1. amorphous HfO₂ with 6.7 OH/nm², inhibitor layer of trimethoxy(propyl)silane (bound by Si(nPr)(OMe)3 + H* → SiC5H13O2* + CH4O), 1.19 nm² cell, 0.8 molecules per nm²: r2SCAN+rVV10 (remark: one patch of a glass that a learned potential made) mean length of the Si-O bonds to the surface 1.61 Å, mean length of the O-Hf bonds to the surface 2.38 Å, mean Bader charge of a molecule's largest adsorbed fragment 0.85 e, change in the cell's dipole moment from the uninhibited surface (positive if its positive end points outward) 0.13 e Å